Computed values

1. Sr₈Bi₄OF₂ (space group I4/mmm, No. 139): r2SCAN+rVV10 electron band mass 0.55 m₀
2. LaSn₂ (space group Cmmm, No. 65): DFT-r2SCAN principal component of the electric field gradient at the lanthanum site 4.21 ×10²¹ V/m², η of the EFG at La 0.98, abs(C_Q) for La 21.0 MHz, position of the highest-frequency peak in the lanthanum NQR spectrum 4.03 MHz